We ran transition-state theory on optB88-vdW//r2SCAN+rVV10 on the reaction O-H* + GeCl4 → O-GeCl3* + HCl on methyl-terminated amorphous SiO₂ with residual OH (2.8 Si-CH₃ and 1.4 OH per nm²), a model of SiOCH (1.45 nm² periodic slab, gas held at 10 Pa) (remark: r2SCAN+rVV10 missed its lab check on sticking probabilities; one patch of a glass that a learned potential made; the slab may have a lower form) and found that its common logarithm of the net per-site reaction rate in s⁻¹ at 150 °C, competition from other reactions ignored is -5.8, its common logarithm of the net per-site reaction rate in s⁻¹ at 250 °C, competition from other reactions ignored is -4.8, its common logarithm of the net per-site reaction rate in s⁻¹ at 350 °C, competition from other reactions ignored is -4.1 and its common logarithm of the net per-site reaction rate in s⁻¹ at 450 °C, competition from other reactions ignored is -3.6.